Calculated properties

amorphous InGaZnO4 generated with a cooling rate of 270 K/ps, In atom (bonded to 5 O; 2.72 Å from the defect) at interstitial H (charge -1; as H on metal; nearest metals Zn at 1.6 Å, Zn at 1.8 Å, In at 2.7 Å, Zn at 3.2 Å and Zn at 3.6 Å) by r²SCAN (remark: not checked against measurements; a learned potential made the glass; the structure isn't a minimum in HSE06; usually not the lowest form at this charge; without the cell's charged background, about 0.2 eV higher per unit of positive charge; with the core hole its sign may differ) → In 1s binding energy shift without final-state effects, relative to the In average in the defect-free film -0.15 eV, defect-induced initial-state shift in the In 1s binding energy of the same atom -0.21 eV